DFT results

| Compound | Space group | Case | Functional | Remark | Result |
|---|---|---|---|---|---|
| gas-phase electron–GaFCl2 collision process yielding the GaCl2⁺ fragment ion, a neutral F atom and 2 free electrons | - | - | r2SCAN-D4//ωB97X-D3(BJ) | not checked against measurements | thermochemical threshold energy at 0 K 13.37 eV |
| gas-phase dissociation RhCp(CO)(SMe2)⁻ → Rh(CO)(SMe2) + Cp⁻ | - | - | ωB97M-V//ωB97X-D3(BJ) | not checked against measurements | dissociation energy at 0 K 1.47 eV |
| rutile-type TiO2 with 2 Y and 1 Mo substituted on the Ti sublattice per 8-formula-unit cell | - | lowest-energy configuration found, zero stress, space group Imm2, ideal rutile axes a ≤ b | DFT (LDA) | the same calculation in PBEsol on the r2SCAN+rVV10 structure missed its lab check | optical permittivity along a 5.50; optical permittivity along b 5.50; optical permittivity along c 6.09 |
| gas-phase dissociation Nb(O)Me2⁻ → NbMe2⁻ + O | - | - | ωB97M-V//ωB97X-D3(BJ) | not checked against measurements; a ground state's spin is unsure | dissociation energy at 0 K 8.12 eV |
| wurtzite AlN with Be on 18.8% of the cation sites and compensating vacancies on 6.25% of the N sites | - | no applied stress, one SQS realization with cell contents Al39Be9N45 | r2SCAN+rVV10 | - | density 3.016 g/cm³; effective polar phonon frequency (perpendicular to c) 671 cm-1; effective polar phonon frequency (along c) 618 cm-1 |
| Pt | Fm-3m | atomic sulfur adsorbed on the (111) surface, (332) vicinal, no reconstruction, step B (close-packed, triangular microfacet), 12.8 Å terraces, 1 S/8.3 Å of step | r2SCAN+rVV10 on rescaled PBEsol geometries | not checked against measurements | binding energy to the step (from its best terrace site to its best step site, positive if it gathers at steps) 0.13 eV; change in the step energy per length (on moving the S from the terrace to the step) -15 meV/Å; log10 of the ratio of its best step site's occupancy to its best terrace site's (dilute Boltzmann estimate at 25 °C) 2.1; log10 of the ratio of its best step site's occupancy to its best terrace site's (dilute Boltzmann estimate at 200 °C) 1.4; log10 of the ratio of its best step site's occupancy to its best terrace site's (dilute Boltzmann estimate at 400 °C) 1.0 |
| monoclinic (P21/c) ZrO2 with Bi on 18.8% of the cation sites and compensating vacancies on 4.69% of the O sites | - | stress-free, one quasi-random Zr26Bi6O61 cell | r2SCAN+rVV10 | - | effective coordination number of Bi 5.6; mean bond length of Bi 2.274 Å; effective coordination number of Zr 6.5; mean bond length of Zr 2.144 Å; effective coordination number of O 3.3; mean bond length of O 2.160 Å |
| N2O adsorbed on bare amorphous InGaZnO4 | - | coverage 0.86 per nm², intact | r2SCAN+rVV10 | one small patch, and a learned potential made the glass | shortest bond from adsorbate N to surface Zn 2.17 Å; largest change in N-O bond length on adsorption -0.018 Å; largest change in N-N bond length on adsorption 0.003 Å |
| substitutional Co at a site 2.4 Å below the Al(111) surface | - | - | rev-vdW-DF2 | this method missed its lab check on pure metals; a lower magnetic state may have been missed; reference state: a lower magnetic state may have been missed | segregation energy (from the like site 4.7 Å deep, negative if this site is favored) 0.13 eV |
| gaseous Nb(OMe) | - | name: methoxoniobium | B2GP-PLYP-D3(BJ)//ωB97X-D3(BJ) | the singlet is spin-contaminated, so the true gap may differ much | electronic energy of the singlet relative to the quintet 0.49 eV |
| 2H-MoS2 | P63/mmc | Si_{S}, Δμi = 0 for all elements, relative to the elemental phases | rev-vdW-DF2 with HSE06 band edges | not checked against measurements | formation energy with Fermi level in mid gap 2.99 eV; most stable charge with Fermi level in mid gap -1 e |
| CSi | P63mc | (3,1) single Shockley-type stacking fault on (0001), 4H, Zhdanov sequence towards the Si face, in-plane biaxial compression of 2% | PBEsol on r2SCAN geometries | not checked against measurements | fault energy 18.7 mJ/m² |
| gaseous Ir(NH2NH)(C2H4)2 | - | - | ωB97X-D3(BJ) | - | dipole moment 3.35 D |
| neutral Ta atom interacting with a neutral W atom in vacuum | - | lowest electronic state found, unrestricted calculation | scalar-relativistic r2SCAN | - | net number of unpaired spins (1.2 Å apart) 1; net number of unpaired spins (1.3 Å apart) 1; net number of unpaired spins (1.4 Å apart) 1; net number of unpaired spins (1.5 Å apart) 1; net number of unpaired spins (1.6 Å apart) 1; net number of unpaired spins (1.8 Å apart) 1 |
| amorphous oxide with a metal composition of In:Ga:Zn = 3:2:1 | - | O atom (bonded to 2 In and 2 Ga at 1.88 to 2.24 Å), melt-quench model no. 2, without defects | DFT (r2SCAN) | such values missed their lab check; a learned potential made the glass; the sign means little, as η is near 1 | quadrupole coupling C_Q of ¹⁷O 2.93 MHz; field-gradient asymmetry η 1 |
| α-cristobalite SiO2(101) with 4.9 Q³ silanols/nm² | - | surface O atom (bonded to Si, and to Mg of the adsorbate; 0.3 Å below the adsorbate-free surface's top heavy atom) beside the adsorbed product of the step O-Mg(C5H5)* + NH3 → O-Mg(NH2)* + CpH (earlier: MgCp2 binds at O-H and loses Cp as CpH), areal coverage of 0.61 per square nanometer | PBEsol ΔSCF on r2SCAN+rVV10 geometries | its lab check passed, but had no case like this; the product may have lower forms | core-level O 1s binding energy (from the vacuum level of the adsorbate-free surface, calibrated to one measured line) 536.41 eV; core-level O 1s binding-energy shift (relative to the substrate's own line) -1.53 eV |
| amorphous In-Zn oxide (In:Zn = 1:3) | - | O atom (bonded to 1 In and 3 Zn; 3.80 Å from the defect) at an O vacancy holding two H (charge +2; as one H on metal and a hydroxyl; the missing O was bonded to 1 In and 3 Zn; nearest metals Zn at 2.0 Å, Zn at 2.3 Å, Zn at 2.4 Å, In at 2.4 Å and Zn at 3.2 Å) | DFT (r2SCAN) | such values missed their lab check; a learned potential made the glass | quadrupole coupling C_Q of ¹⁷O 3.32 MHz; field-gradient asymmetry η 0.45 |
| CH3F(ads) on NiSi2(111) with Si termination | - | - | optB88-vdW//rev-vdW-DF2 | the same calculation in rev-vdW-DF2 missed its lab check on binding energies | harmonic free energy of adsorption at 10 Pa (200 °C) 0.74 eV; harmonic free energy of adsorption at 10 Pa (300 °C) 0.92 eV; harmonic free energy of adsorption at 10 Pa (400 °C) 1.10 eV |
| cubic BN | - | W_{B}, uncharged, spin moment 1 μB per defect, 1e20 defects per cm³ | HSE06 (partly with r2SCAN force constants) + T-matrix and Boltzmann transport | the same calculation in r2SCAN missed its lab check; leaves out scattering by the defect's spin or reorientation; from a small supercell, whose images affect the defect strongly; the force constants are rough | lattice thermal conductivity at 300 K (free paths limited by boundaries to 20 nm) 55.5 W/(m K); lattice thermal conductivity at 300 K (free paths limited by boundaries to 100 nm) 132 W/(m K); lattice thermal conductivity at 300 K (free paths limited by boundaries to 1000 nm) 218 W/(m K) |
| solid Co(C8H12)(C9H7) (C8H12 has SMILES CC1=C(C)C(C)=C1C, C9H7 has SMILES c1cc[c-]2cccc2c1) | - | P21 molecular crystal, primitive cell of 2 formula units | rev-vdW-DF2 | this method missed its lab check on differences between like compounds | change in zero-point energy on sublimation -4.1 kJ/mol |
| gaseous SiEt(OMe) | - | name: ethyl(methoxo)silicon | binary-encounter-Bethe (BEB) theory on Hartree-Fock orbitals with an ωB97M-V threshold | not checked against measurements | electron-impact ionization rate coefficient (Maxwellian electrons, kT = 2 eV) 5.8e-16 m³/s; electron-impact ionization rate coefficient (Maxwellian electrons, kT = 3 eV) 3.6e-15 m³/s; electron-impact ionization rate coefficient (Maxwellian electrons, kT = 5 eV) 2e-14 m³/s; electron-impact ionization rate coefficient (Maxwellian electrons, kT = 10 eV) 9.5e-14 m³/s |
| elementary step AlH(CH3)2* → AlH(CH3)* + CH3* on IrAl(110) with mixed Al/Ir termination | - | - | RPBE//rev-vdW-DF2 | it probably has a faster way to split | energy of the transition state relative to the gas-phase reactant -1.63 eV |
| neutral Xe atom interacting with a neutral Os atom in vacuum | - | energetically lowest electronic state obtained | scalar-relativistic r2SCAN | - | highest occupied orbital energy (0.4 Å apart) -3.54 eV; highest occupied orbital energy (0.45 Å apart) -6.15 eV; highest occupied orbital energy (0.5 Å apart) -6.30 eV; highest occupied orbital energy (0.6 Å apart) -2.53 eV; highest occupied orbital energy (0.7 Å apart) -3.87 eV; highest occupied orbital energy (0.8 Å apart) -4.59 eV |
| zinc-blende GaP | F-43m | V_{P}, charge +2, spin 1/2, about C3v symmetry, nucleus: Ga with 4 P at 2.35 to 2.39 Å, 3.66 Å from the atom with the most spin, mean of 3 alike | PBEsol on HSE06 geometries | this charge is never the stable one | net spin on the atom (in its Voronoi cell) 0.006 electrons |
| rutile cell of 8 TiO2 formula units with 2 Ti replaced with Al and 1 O atom removed | - | lowest arrangement found, (110) film strained 50% of the way to the lattice of SnO2, space group P1, the ideal rutile cell's axes a ≤ b, single domain at 0 K and fixed strain | r2SCAN+rVV10 with PBEsol's Born charges and ε∞ | this method missed its lab check; functionals disagree on whether it's polar; the cell is polar, so this may be a frozen ferroelectric's response; undoped rutile TiO2 comes out much too soft | mean static permittivity 84.1; static permittivity normal to the film 49.5; static permittivity along a 60.6; static permittivity along b 66.0; static permittivity along c 126 |
| monoclinic HfO2 | P21/c | W_{Hf}, μ_tot(q = +1) = 1 μB, μ_tot(q = 0) = 2 μB | hybrid DFT (HSE06) | the host also self-traps holes; such values missed their lab check | emission width at 0 K (hole capture at charge 0) 0.53 eV |
| amorphous In-Zn oxide (In:Zn = 2:1) | - | O atom (bonded to 2 In and 2 Zn; 2.77 Å from the defect) at interstitial H (charge -1; as H on metal; nearest metals Zn at 1.6 Å, In at 2.1 Å, In at 3.1 Å, In at 3.6 Å and Zn at 3.6 Å) | DFT (r2SCAN) | not checked against measurements; a learned potential made the glass; usually not the lowest form at this charge; without the cell's charged background, about 0.2 eV higher per unit of positive charge; with the core hole its sign may differ | initial-state O 1s binding-energy shift (relative to its element's mean in the defect-free film) -0.17 eV; initial-state O 1s binding-energy shift (relative to the same atom without the defect) -0.01 eV |
| w-Al0.75Sc0.25N with 12.5% Zr and 4.17% compensating vacancies on the cation sublattice | - | no applied stress, one SQS realization with cell contents Al28Sc12Zr6N48 | DFT (LDA) | the same calculation in r2SCAN+rVV10 missed its lab check | optical permittivity perpendicular to c 5.76; optical permittivity along c 6.10 |
| the gas-phase reaction P(OtBu)3 + NH3 → P(NH2)(OtBu)2 + tBuOH | - | - | r2SCAN-D4//PBE0-D3(BJ) | not checked against measurements; the barrier from the reactants' complex may be much higher | activation enthalpy at 298 K (one step, from separated reactants) 140.9 kJ/mol |
| bare NiSi(010), in the setting Pnma, whose b is the shortest axis | - | surface Ni atom (bonded to 4 Si, and to Cl of the adsorbate; 0.1 Å above the adsorbate-free surface's top heavy atom) beside reacted BCl3 (split into BCl2 (on Ni and Si) and Cl (on Si)), coverage 0.89 per nm² | PBEsol ΔSCF on r2SCAN+rVV10 geometries | its lab check passed, but had no case like this; the thin slab distorts; the surface is metastable, as it has a lower form; its calibration, in a metal, may not carry over; other products may be lower | core-level Ni 2p3/2 binding energy (from the Fermi level, calibrated to one measured line) 852.72 eV |
| tmeda adsorbed on Al/Ni-terminated NiAl(110) | - | tmeda: tetramethylethylenediamine | detailed balance with unit sticking on optB88-vdW//rev-vdW-DF2 | the same calculation in rev-vdW-DF2 missed its lab check on binding energies | log10 of the desorption rate constant in s⁻¹ (200 °C) 3.2; log10 of the desorption rate constant in s⁻¹ (300 °C) 5.9; log10 of the desorption rate constant in s⁻¹ (400 °C) 7.7 |
| the gas-phase dissociation RuH2Cl → RuHCl + H | - | - | PBE0-D3(BJ)//ωB97X-D3(BJ) | not checked against measurements; a species has a lower, rearranged form; a ground state's spin is unsure | bond dissociation energy at 0 K 2.40 eV |